First-principles data

According to HSE06, NaNp₂O₈Pa [C2] has a calculated min. direct gap of 3.27 eV.
At the HSE06 level, IrO₆TaZn [P4₂nm] shows a calculated min. direct gap of 1.57 eV.
At the HSE06 level, BaBi₂CoO₁₀P₂ [P2₁/c] shows a calculated min. direct gap of 4.12 eV and a calculated E_g (with SOC) of 3.60 eV.
According to HSE06, NaCaLuH6 [P-6] has a calculated min. direct gap of 4.79 eV and a calculated E_g (with SOC) of 4.19 eV.
According to HSE06, Rb2CaHg2Se4 [C2/m] has a calculated min. direct gap of 1.76 eV, a calculated E_g (with SOC) of 1.63 eV and a calculated smallest direct gap including spin–orbit coupling (SOC) of 1.63 eV.
According to HSE06, AlBrCl₄Sn [C2/m] has a calculated min. direct gap of 4.28 eV, a calculated E_g (with SOC) of 4.17 eV and a calculated smallest direct gap including spin–orbit coupling (SOC) of 4.22 eV.
At the r2SCAN+rVV10 level, C₁₈H₂₂N₂O₁₀ [P1̄] shows a calculated min. direct gap of 2.43 eV.
At the HSE06 level, BaBrPSr [R3m] shows a calculated min. direct gap of 2.10 eV and a calculated E_g (with SOC) of 2.04 eV.
At the r2SCAN+rVV10 level, Au₃Br₂ClCs₆ [C2/m] shows a calculated min. direct gap of 3.16 eV and a calculated E_g (with SOC) of 3.13 eV.
According to r2SCAN+U, Gd₃Cu₂CmO₈ [P4mm] has a calculated min. direct gap of 0.43 eV and a calculated E_g (with SOC) of 0.00 eV.
According to r2SCAN+rVV10, CuF₁₂V₂ [P1̄] has a calculated min. direct gap of 1.11 eV.
According to HSE06, F₆NaRuTl [P312] has a calculated min. direct gap of 2.33 eV.
According to r2SCAN+rVV10, Br₆CsSnY [P312] has a calculated min. direct gap of 3.63 eV and a calculated E_g (with SOC) of 3.42 eV.
According to HSE06, H₈MoNa₃ [I4̄2m] has a calculated min. direct gap of 3.15 eV.
According to HSE06, Sr2TiMoO6 [C2/m] has a calculated min. direct gap of 0.79 eV.
According to HSE06, BiNa₃Sb₂Sr₃ [P6̄2m] has a calculated min. direct gap of 1.25 eV, a calculated E_g (with SOC) of 0.93 eV and a calculated smallest direct gap including spin–orbit coupling (SOC) of 0.93 eV.
At the GW (G0W0@r2SCAN) level, Tl₃PO₄ (trithallium phosphate) [P6₃] shows a calculated min. direct gap of 4.53 eV, a Z_VBM of 0.79, a Z_CBM of 0.83, a calculated E_g (with SOC) of 4.25 eV and a calculated smallest direct gap including spin–orbit coupling (SOC) of 4.45 eV.
According to HSE06, kyawthuite (bismuth antimonate) [C2/c] has a calculated min. direct gap of 3.72 eV, a calculated E_g (with SOC) of 3.46 eV and a calculated smallest direct gap including spin–orbit coupling (SOC) of 3.49 eV.
According to HSE06, C₁₁H₁₄N₂O₄ [P1̄] has a calculated min. direct gap of 2.80 eV and a calculated E_g (with SOC) of 2.78 eV.
According to HSE06, GaPo₂Y [R3̄m] has a calculated min. direct gap of 1.02 eV and a calculated E_g (with SOC) of 0.00 eV.
According to r2SCAN+rVV10, C₉H₁₄Cl₄ [P1̄] has a calculated min. direct gap of 4.77 eV.
According to HSE06, BrCl₁₄P₃ [I4/m] has a calculated min. direct gap of 2.94 eV, a calculated E_g (with SOC) of 2.71 eV and a calculated smallest direct gap including spin–orbit coupling (SOC) of 2.79 eV.
At the GW (G0W0@r2SCAN) level, 1:2 ordered perovskite barium cobalt niobate shows a calculated min. direct gap of 2.53 eV, a calculated E_g (with SOC) of 2.39 eV, a Z_VBM of 0.65 and a Z_CBM of 0.70.
At the HSE06 level, AgCaO₄P [Cmcm] shows a calculated min. direct gap of 4.76 eV and a calculated E_g (with SOC) of 3.76 eV.